formula & space group & functional & result \\
\hline
MnFeCoNi & Pmmm & PBE & density 7.963 g/cm³; mean distance to the nearest neighbour 2.481 Å; lattice constant a 2.912 Å; lattice constant b 4.017 Å; lattice constant c 4.072 Å; mean distance from the Co site to its 12 nearest neighbours 2.614 Å \\
CaAg₄Sb₂ & R-3m & PBE & density 7.471 g/cm³; mean distance to the nearest neighbour 2.896 Å; lattice constant a 4.756 Å; lattice constant c 24.34 Å; mean distance from the Sb site to its 10 nearest neighbours 3.082 Å \\